First-principles data

formula, system, method, remark, net unpaired spin inside the atomic Voronoi polyhedron [electrons], site-projected net spin of s character (PAW sphere) [electrons], atomic p spin population ρ_p (PAW sphere) [electrons], d contribution to the site's PAW-sphere spin magnetisation [electrons]
Si, "complex formed by a zinc substitutional and a zinc substitutional, charge 0, spin 1, about D3d symmetry, nucleus: Si with 4 Si at 2.35 to 2.36 Å, 3.8 Å from the atom with the most spin, mean of 12 alike", HSE06, the ground state is unsure; probably depends on the cell's size, 0.018, 0.001, 0.009, 0.001